{"compound": "CsAuZnTe2", "space_group": "Cmme, orthorhombic", "method": "MACE-MPA-0 (machine-learned potential)", "bulk modulus K [GPa]": 16}
{"compound": "Rb2VCl3F", "space_group": "Immm, orthorhombic", "system": "+2.4% [001] uniaxial strain, lateral dimensions fixed", "method": "DFT-HSE06", "remark": "not the ground state", "maximum local spin moment [μB]": 2.439, "energy difference ΔE with respect to the unstrained lattice [meV atom⁻¹]": 1.750, "axial stress under uniaxial loading (tensile positive) [GPa]": 0.831}
{"compound": "WSSe", "space_group": "R3m", "method": "PET-OMat-S+D3(BJ) (machine-learned potential)", "cell volume per atom [A^3/atom]": 19}
{"compound": "ZnCdHg2SeTe3", "space_group": "Pmm2", "method": "DFT-PBEsol", "remark": "without LO-TO splitting", "maximum zone-center phonon frequency (no LO-TO splitting) [1/cm]": 178}
{"compound": "CdGeTeO6", "space_group": "P312, trigonal", "method": "SevenNet-l3i5 (machine-learned potential)", "remark": "without LO-TO splitting", "maximum zone-center phonon frequency (no LO-TO splitting) [1/cm]": 667}
{"compound": "RhCu2Ga", "space_group": "P4/mmm, tetragonal", "method": "PET-MAD-S 1.6 (machine-learned potential)", "cell volume per atom [A^3/atom]": 13}
{"compound": "ordered HgSe0.5Te0.5", "space_group": "Pmc2_1, orthorhombic", "method": "DFT-r2SCAN", "formation enthalpy [eV atom⁻¹]": -0.2}
{"compound": "Heusler Rh2CuSn", "space_group": "Fm-3m, cubic", "method": "DFT (LDA)", "density of states within about 0.2 eV of the Fermi energy [states/eV per atom]": 0.401, "Fermi-surface average of vF [10⁵ m/s]": 5.102}